According to r2SCAN, copper diffusing interstitially in dimolybdenum carbide (Mo2C) (Pbcn, orthorhombic) (a < c < b) has a Bader charge of Cu (in the lowest state) of -0.37 e, a magnetic moment of Cu (in the lowest state) of 0.0 μB, a relaxation volume (in the lowest state) of 12.1 Å³, a shortest Cu-C distance (in the lowest state) of 2.30 Å and a shortest Cu-Mo distance (in the lowest state) of 2.34 Å.

At the rev-vdW-DF2 with HSE06 band edges level, a tin-on-lanthanum substitution (SnLa) in rhombohedral lanthanum aluminate (R-3c, rhombohedral) (μ_i = μ_i(pure element) for every species) (remark: not checked against measurements) shows a formation energy with Fermi level in mid gap of 6.53 eV and a most stable charge with Fermi level in mid gap of -1 e.

At the rev-vdW-DF2//r²SCAN+rVV10 level, the reaction O-[C3H9Si]* + WF6 → O-WF5* + [C3H9Si]F at a full inhibitor layer of (dimethylamino)trimethylsilane (bound by SiMe3(NMe2) + H* → SiC3H9* + C2H7N; 2.8 per nm²) on OH-terminated amorphous SiO2 (4.1 OH nm⁻²) (slab cell with a surface area of 1.45 nm²) (remark: not checked against measurements; one patch of a glass that a learned potential made; the slab has a lower form) shows a transition-state energy (relative to the separated reactants) of 1.48 eV, an activation barrier (from the adsorbed state) of 1.74 eV, a reaction energy (from the separated reactants to the adsorbed products) of -0.04 eV and a reaction energy (from the separated reactants to the separated products) of -0.25 eV.

At the rev-vdW-DF2 level, AlH2(EtCp) adsorbed on Al/Co-terminated CoAl(110) (remark: this method missed its lab check; some starts fell apart, so it may be short-lived) shows an adsorption energy (negative if bound) of -3.94 eV and a formation energy (against Al(s), CH4(g) and H2(g)) of 3.78 eV.

At the PBEsol + Boltzmann transport with a constant relaxation time level, Ni1 P3 Si2 (Imm2, orthorhombic) (structure optimized with r2SCAN, axes chosen so that b > c > a) (remark: the same calculation in r2SCAN missed its lab check on Hall coefficients for a constant mean free path; so anisotropic that a polycrystal's value can lie far from the mean) shows an ordinary weak-field Hall coefficient at 295 K (negative if electron-like) (field along a) of 29.9 ×10⁻¹⁰ m³/C, an ordinary weak-field Hall coefficient at 295 K (negative if electron-like) (field along b) of 5.33 ×10⁻¹⁰ m³/C, an ordinary weak-field Hall coefficient at 295 K (negative if electron-like) (field along c) of 5.71 ×10⁻¹⁰ m³/C and an ordinary weak-field Hall coefficient at 295 K (negative if electron-like) (averaged over directions) of 13.6 ×10⁻¹⁰ m³/C.

According to r²SCAN+rVV10//PBE0-D3(BJ), the gas-phase reaction SiCl2(CH3)2 → SiClCH3 + CH3Cl (remark: not checked against measurements) has a reaction enthalpy at 298 K of 386.5 kJ/mol.

According to PBEsol ΔSCF on r²SCAN+rVV10 geometries, a Hf atom (in C13H17HfO; bonded to O and 10 C, and to 2 Ru of the surface) of reacted Hf(MeCp)2Me(OMe) (split into C13H17HfO (on Ru) and CH3 (on Ru)) on pristine Ru(0001) (coverage = 0.63/nm2) (remark: its lab check passed, but had no case like this; its calibration, in a metal, may not carry over; other products may be lower; less sure for a transition metal in a compound) has a core-level Hf 4f7/2 binding energy (from the Fermi level, calibrated to one measured line) of 15.57 eV.

At the LDA on PBEsol geometries level, a random distribution of Si on the Rh sublattice of rhodium (Rh) (Fm-3m, cubic) (N_defects/N_sites = 5.8/100) shows a density of states at the Fermi level of 1.2 states/(eV atom).

According to HSE06 (partly with r²SCAN force constants) + T-matrix and Boltzmann transport, Ir on Al's site in α-Al2O3 (R-3c) (neutral, 1e20 defects/cm³, 300 K, relaxation-time approximation) (remark: the same calculation in r2SCAN missed its lab check) has a phonon frequency (below which 50% of the heat is carried) of 4.7 THz and a phonon mean free path (below which 50% of the heat is carried) of 26 nm.

At the ωB97X-D3(BJ) level, gaseous AgF2⁺ (triplet, cation of: silver difluoride) (remark: a ground state's spin is unsure) shows a harmonic wavenumber (mode 1 of 4 in ascending order) of 66 cm-1, a harmonic wavenumber (mode 2 of 4 in ascending order) of 76 cm-1, a harmonic wavenumber (mode 3 of 4 in ascending order) of 154 cm-1 and a harmonic wavenumber (mode 4 of 4 in ascending order) of 433 cm-1.

According to LAK on r²SCAN geometries, an In atom (with a share of the trapped electrons; neighbours O at 2.16, 2.20, 2.25 and 2.27 Å; nearest metal In at 2.78 Å; 1.99 Å from the defect) at an O vacancy holding one H (charge -1; as H on metal; the missing O was bonded to 3 In; nearest metals In at 1.8 Å, In at 2.0 Å, In at 2.5 Å, Zn at 2.6 Å and In at 3.6 Å) in amorphous 3:1:1 indium-gallium-zinc oxide (remark: such values missed their lab check, which had only other elements; a learned potential made the glass; metals trap two of the electrons, and in HSE06 such forms are almost never as stable as charge +1) has a quadrupole coupling C_Q of ¹¹⁵In of -181 MHz and a field-gradient asymmetry η of 0.69.

According to ωB97M-V/C-PCM//B3LYP-D4, the aqueous cleavage of the Si-N bond of Si(OSiH3)(NH2)2-NHSiH3 (a cluster model of silicon oxynitride) by HF with H3O⁺ (3 further explicit waters, etchant at 1 mol/L, its parts already together, associative path) (remark: this method missed its lab check) has a Gibbs energy of the fourth intermediate relative to the separated reactants (adduct, 25 °C) of -77.5 kJ/mol, a Gibbs energy of the fifth transition state relative to the separated reactants (2 H transfers, 25 °C) of -75.0 kJ/mol, a Gibbs energy of the fifth intermediate relative to the separated reactants (adduct, 25 °C) of -139.5 kJ/mol, a Gibbs energy of the sixth transition state relative to the separated reactants (Si-N breaks, 25 °C) of -116.5 kJ/mol and a Gibbs energy of the product complex relative to the separated reactants (25 °C) of -137.6 kJ/mol.